DFT results

ZnTe, doped with 10^20.7 cm⁻³ Cu and 10^20.53 cm⁻³ In, grown at 1000 °C with anion share 1 by r2SCAN => log10 of the holes per cm³ 20.25, log10 of the compensating charge per cm³ 20.07, log10 of the solubility per cm³ 20.90, supersaturation -0.161 eV